A neutral O vacancy (next to 3 In and 1 Zn) in CdZnIn4O8 (space group C2/m) (28-atom cell, from the pure elements) was studied in MACE-MPA-0 (machine-learned potential), where its E_form equals 3.68 eV.

The (11-20) surface of CoCuAl5 (space group R3m) (7.0 Å film) was studied in PBEsol, where its vacuum work function equals 4.21 eV.

Neutral Ti on the Pd site in TiPdPb (space group F-43m) (24-atom cell) was studied in HSE06 (remark: doubtful: the moment doesn't fit the electron count, so bands are partly filled on this k-mesh), where its calculated energy gap between occupied and unoccupied states equals 0.000 eV, its total magnetization of the cell equals 3.5 μB and its maximum site-projected spin moment equals 1.124 μB.

Within PBEsol, Mn4Al3Zn (space group I4/mmm) is found to have an atomic volume of 12.7 Å³/atom.

the Fr2NbSeBr5 (100) surface (space group I4mm) (15.1 Å film) was studied in HSE12, where its ionization potential equals 6.96 eV.

the LaNiCu2 (001) surface (space group P-1) (12.0 Å film) was studied in SG4 (remark: doubtful: it includes the strain energy of another functional's geometry), where its surface energy per unit area equals 1.38 J/m².

KMg2Cd2As3 (space group R-3m) was studied in PBEsol, where its atomic volume equals 25.1 Å³/atom.

Within HSE06, the Ti2RhN (11-20) surface (space group R-3m) (8.7 Å film) (remark: doubtful: it includes the strain energy of another functional's geometry) is found to have a surface energy per unit area of 2.33 J/m².

Neutral Sn on the Au site in AuSnSb (space group P3m1) (27-atom cell, from the pure elements) was studied in PBEsol, where its E_form equals 0.49 eV.

Within r2SCAN, neutral Al on the Rh site in Hf3Rh2PdAl3 (space group P31m) (27-atom cell, from the pure elements) is found to have an E_form of 1.51 eV.

Within HISS, the (110) surface of NbRu3Co2Al4 (space group P4mm) (6.4 Å film) is found to have a vacuum work function of 4.70 eV.

Pb2GeTe2Se (space group C2/c) was studied in PET-OMAD-S (machine-learned potential), where its ΔEf equals -0.30 eV atom⁻¹.

Within HSE06, Sc2Ti2Ge2N (space group I4/mmm) (remark: doubtful: it includes the strain energy of another functional's geometry) is found to have a ΔEf of -1.16 eV atom⁻¹.

A neutral B vacancy in Ir3InB (space group Pm-3m) (40-atom cell, from the pure elements) was studied in PET-MAD-S 1.6 (machine-learned potential), where its E_form equals 0.55 eV.

Within PBEsol, the (10-10) surface of La3CoAl3Sn2 (space group P-62m) (6.4 Å film) is found to have a surface energy per unit area of 0.95 J/m².

Within EAM (force field), the Co3Ni2Al5 (101) surface (space group P4/mmm) (11.1 Å film) is found to have a surface energy per unit area of 2.65 J/m².

Within r2SCAN, Cr substituting for Mo in ScMoNi6 (space group Pmm2) (1 in 4) is found to have an electronic density of states near the Fermi level (within about 0.4 eV) of 0.870 states/eV per atom, a spin polarisation of the electronic states near the Fermi level of 4.39 %, a total magnetization of the cell of 3.574 μB and a maximum site-projected spin moment of 2.743 μB.

Within r2SCAN, a Cr-on-Mn substitution in Mn2Fe4PdNi5 (space group P2/m) (1 in 4) (remark: doubtful) is found to have an electronic density of states near the Fermi level (within about 0.4 eV) of 0.636 states/eV per atom, a spin polarisation of the electronic states near the Fermi level of -50.94 %, a total magnetization of the cell of 39.09 μB and a maximum site-projected spin moment of 3.776 μB.

Within r2SCAN+SOC, a Ga-on-In substitution (site 1 of 2) in HgIn2Se2Te2 (space group C2) (1 in 10) (remark: doubtful: it includes the strain energy of another functional's geometry) is found to have an energy of substitution of 0.10 eV.

Hf at a substitutional site in face-centered cubic Ir (1 in 27) was studied in optB88-vdW, where its electronic density of states near the Fermi level (within about 0.4 eV) equals 0.909 states/eV per atom.

SnZrBr6 (space group R-3) was studied in PBEsol, where its frequency of the lowest Γ-point optical mode (negative values denote imaginary frequencies) equals 36.81 cm^-1.

Within EAM (force field), the FeCo2Ni (11-20) surface (space group R3m) (4.9 Å film) is found to have a surface energy per unit area of 2.09 J/m².

Li at a substitutional site in hexagonal-diamond Ge (space group P6_3/mmc) (1.39% Li) was studied in HSE06, where its calculated energy gap between occupied and unoccupied states equals 0.000 eV.

Within rMS-RPBEl, a neutral Pt vacancy (next to 2 Ir and 10 Pt) in IrPt7 (space group Fm-3m) (32-atom cell) is found to have an electronic density of states near the Fermi level (within about 0.4 eV) of 1.409 states/eV per atom.

Within vdW-DF-cx, a neutral Se interstitial in Ni2Se3 (space group R-3c) (30-atom cell, Ni-rich) (remark: doubtful: it includes the strain energy of another functional's geometry) is found to have an E_form of 2.72 eV.

Within optB88-vdW, the Ca2IrPdZn (100) surface (space group Imm2) (6.2 Å film) (remark: doubtful: it includes the strain energy of another functional's geometry) is found to have a surface energy per unit area of 1.44 J/m².

Within PBEsol, the Rh2B (010) surface (space group Pnma) (3.8 Å film) is found to have an electronic density of states near the Fermi level (within about 0.2 eV) of 1.438 states/eV per atom.

the TiW3 (0001) surface (space group R-3m) (3.7 Å film) was studied in r2SCAN+rVV10+SOC, where its calculated E_gap equals 0.00 eV.

Within r2SCAN, an Au-on-Mg substitution in alpha-Mg2C3 (1 in 12) is found to have an energy of substitution of 3.72 eV.

Within HISS, Ga5PAs3Sb (space group R3m) is found to have a calculated minimum direct energy gap of 0.764 eV and a hole effective mass (harmonic mean over directions) of 0.193 m_e.

A neutral Ga vacancy (site 2 of 5) in Ga5Al3P5As3 (space group P1) (32-atom cell, from the pure elements) was studied in PBEsol, where its E_form equals 2.53 eV.

the ordered Zr0.75Ti0.25Rh (110) surface (space group P4/mmm) (11.0 Å film) was studied in HSE06, where its electronic density of states near the Fermi level (within about 0.2 eV) equals 0.637 states/eV per atom.